r²SCAN+rVV10 gives Ag2CdSnSeS3 [Cm] a hole mass in the heaviest direction of 3.13 mₑ, a holes' distance to the next band at their edge of 0.06 eV, a holes' least distance to the next band, among the states near their edge of 0.01 eV and a distance from the holes' edge to the other spin's of 0.00 eV.